According to HSE06, skutterudite Co2Ge3S3(10-11) [R-3, #148] (top layer GeS2, then Ge, from the bulk band edges) has an electron affinity of 3.7 eV.